First-principles data

## an isolated pair of neutral Mg and Zr atoms, lowest electronic state found
scalar-relativistic r2SCAN results
highest occupied one-electron energy level at an internuclear separation of 1.8 Å: -3.14 eV
highest occupied one-electron energy level at an internuclear separation of 2 Å: -3.25 eV
highest occupied one-electron energy level at an internuclear separation of 2.2 Å: -3.35 eV
highest occupied one-electron energy level at an internuclear separation of 2.4 Å: -3.55 eV
highest occupied one-electron energy level at an internuclear separation of 2.6 Å: -3.57 eV

## free pair of neutral sulfur and rhodium atoms, lowest-energy electronic state found
scalar-relativistic r2SCAN results
highest occupied one-electron energy level at an internuclear separation of 2 Å: -4.98 eV

## free pair of neutral strontium and lanthanum atoms, lowest-energy electronic state found
scalar-relativistic r2SCAN results
highest occupied one-electron energy level at an internuclear separation of 0.35 Å: -4.54 eV
highest occupied one-electron energy level at an internuclear separation of 0.4 Å: -3.52 eV
highest occupied one-electron energy level at an internuclear separation of 0.45 Å: -3.47 eV
highest occupied one-electron energy level at an internuclear separation of 0.5 Å: -3.83 eV
highest occupied one-electron energy level at an internuclear separation of 0.6 Å: -3.13 eV
highest occupied one-electron energy level at an internuclear separation of 0.7 Å: -3.04 eV

## an isolated pair of neutral In and Au atoms, lowest electronic state found
scalar-relativistic r2SCAN results
highest occupied one-electron energy level at an internuclear separation of 0.4 Å: -5.80 eV
highest occupied one-electron energy level at an internuclear separation of 0.45 Å: -5.97 eV
highest occupied one-electron energy level at an internuclear separation of 0.5 Å: -5.60 eV
highest occupied one-electron energy level at an internuclear separation of 0.6 Å: -2.07 eV
highest occupied one-electron energy level at an internuclear separation of 0.7 Å: -3.42 eV
highest occupied one-electron energy level at an internuclear separation of 0.8 Å: -4.50 eV

## an isolated pair of neutral Cr and Y atoms, lowest electronic state found
scalar-relativistic r2SCAN results
highest occupied one-electron energy level at an internuclear separation of 0.25 Å: -3.99 eV
highest occupied one-electron energy level at an internuclear separation of 0.3 Å: -5.04 eV
highest occupied one-electron energy level at an internuclear separation of 0.35 Å: -4.99 eV
highest occupied one-electron energy level at an internuclear separation of 0.4 Å: -5.31 eV
highest occupied one-electron energy level at an internuclear separation of 0.45 Å: -4.37 eV
highest occupied one-electron energy level at an internuclear separation of 0.5 Å: -3.99 eV

## free pair of neutral oxygen and lead atoms, lowest-energy electronic state found
scalar-relativistic r2SCAN results
highest occupied one-electron energy level at an internuclear separation of 0.5 Å: -3.46 eV
highest occupied one-electron energy level at an internuclear separation of 0.6 Å: -3.49 eV
highest occupied one-electron energy level at an internuclear separation of 0.7 Å: -2.49 eV
highest occupied one-electron energy level at an internuclear separation of 0.8 Å: -2.81 eV
highest occupied one-electron energy level at an internuclear separation of 0.9 Å: -2.97 eV
highest occupied one-electron energy level at an internuclear separation of 1 Å: -3.09 eV

## free pair of neutral nickel and xenon atoms, lowest-energy electronic state found
scalar-relativistic r2SCAN results
highest occupied one-electron energy level at an internuclear separation of 0.3 Å: -3.38 eV
highest occupied one-electron energy level at an internuclear separation of 0.35 Å: -4.58 eV
highest occupied one-electron energy level at an internuclear separation of 0.4 Å: -5.56 eV
highest occupied one-electron energy level at an internuclear separation of 0.45 Å: -2.23 eV
highest occupied one-electron energy level at an internuclear separation of 0.5 Å: -3.15 eV
highest occupied one-electron energy level at an internuclear separation of 0.6 Å: -2.02 eV

## free pair of neutral lithium and nitrogen atoms, lowest-energy electronic state found
scalar-relativistic r2SCAN results
highest occupied one-electron energy level at an internuclear separation of 0.05 Å: -13.88 eV
highest occupied one-electron energy level at an internuclear separation of 0.07 Å: -13.58 eV
highest occupied one-electron energy level at an internuclear separation of 0.1 Å: -13.00 eV
highest occupied one-electron energy level at an internuclear separation of 0.125 Å: -12.56 eV
highest occupied one-electron energy level at an internuclear separation of 0.15 Å: -12.22 eV
highest occupied one-electron energy level at an internuclear separation of 0.2 Å: -11.81 eV

## free pair of neutral nitrogen and tungsten atoms, lowest-energy electronic state found
scalar-relativistic r2SCAN results
highest occupied one-electron energy level at an internuclear separation of 0.5 Å: -3.83 eV
highest occupied one-electron energy level at an internuclear separation of 0.6 Å: -3.86 eV
highest occupied one-electron energy level at an internuclear separation of 0.7 Å: -3.69 eV
highest occupied one-electron energy level at an internuclear separation of 0.8 Å: -2.76 eV
highest occupied one-electron energy level at an internuclear separation of 0.9 Å: -3.71 eV
highest occupied one-electron energy level at an internuclear separation of 1 Å: -4.08 eV

## free pair of neutral titanium and xenon atoms, lowest-energy electronic state found
scalar-relativistic r2SCAN results
highest occupied one-electron energy level at an internuclear separation of 1.2 Å: -4.17 eV
highest occupied one-electron energy level at an internuclear separation of 1.3 Å: -3.83 eV
highest occupied one-electron energy level at an internuclear separation of 1.4 Å: -3.45 eV
highest occupied one-electron energy level at an internuclear separation of 1.5 Å: -3.14 eV
highest occupied one-electron energy level at an internuclear separation of 1.6 Å: -3.01 eV
highest occupied one-electron energy level at an internuclear separation of 1.8 Å: -2.90 eV

## free pair of neutral gallium and ruthenium atoms, lowest-energy electronic state found
scalar-relativistic r2SCAN results
highest occupied one-electron energy level at an internuclear separation of 0.3 Å: -4.34 eV
highest occupied one-electron energy level at an internuclear separation of 0.35 Å: -5.16 eV
highest occupied one-electron energy level at an internuclear separation of 0.4 Å: -5.72 eV
highest occupied one-electron energy level at an internuclear separation of 0.45 Å: -4.97 eV
highest occupied one-electron energy level at an internuclear separation of 0.5 Å: -4.26 eV
highest occupied one-electron energy level at an internuclear separation of 0.6 Å: -4.33 eV

## free pair of neutral tantalum and tungsten atoms, lowest-energy electronic state found
scalar-relativistic r2SCAN results
highest occupied one-electron energy level at an internuclear separation of 1.6 Å: -4.11 eV
highest occupied one-electron energy level at an internuclear separation of 1.8 Å: -4.26 eV
highest occupied one-electron energy level at an internuclear separation of 2 Å: -3.82 eV

## free pair of neutral scandium and copper atoms, lowest-energy electronic state found
scalar-relativistic r2SCAN results
highest occupied one-electron energy level at an internuclear separation of 1.8 Å: -3.41 eV
highest occupied one-electron energy level at an internuclear separation of 2 Å: -3.08 eV
highest occupied one-electron energy level at an internuclear separation of 2.2 Å: -3.17 eV